Formula, System, Method, Remark, Result
unsupported 8-cation-layer (101) slab cleaved from ferroelectric o-ZrO2 (Pca21), "spontaneous polarization along c, positive termination takes up 1 OH⁻ and negative termination 1 H⁺, both per 37 Å²", r²SCAN on r²SCAN+rVV10 geometries, not checked against measurements; sensitive to the arrangement of H, vacuum level on the side the polarization points toward minus that on the opposite side 0.06 eV
unsupported 4-cation-layer (111) slab cleaved from ferroelectric o-Hf0.5Zr0.5O2 (Pca21), "polarization along the c axis, alternating Hf/Zr layers, OH⁻ added to the positive side and H⁺ to the negative side, 1 of each per 45 Å² surface cell", r²SCAN+rVV10, not checked against measurements; sensitive to the arrangement of H, "vacuum level on the side the polarization points toward minus that on the opposite side 0.47 eV; ionization energy shift with respect to the bare film (referenced to the bulk band edge, average of both faces) -0.56 eV"
a free-standing (111) film of 5 cation layers cut from polar orthorhombic (Pca21) HfO2, "polar axis c, with 1 HF taken up on each face per 45 Å² cell", r²SCAN+rVV10, not checked against measurements; sensitive to the arrangement of H, "vacuum level on the side the polarization points toward minus that on the opposite side -2.20 eV; ionization energy shift with respect to the bare film (referenced to the bulk band edge, average of both faces) 0.34 eV"